Calculated properties

## Au<sub>6</sub>TiSc<sub>5</sub> [#71]
DFT-r2SCAN results
site moments (Ti): 1.46 μB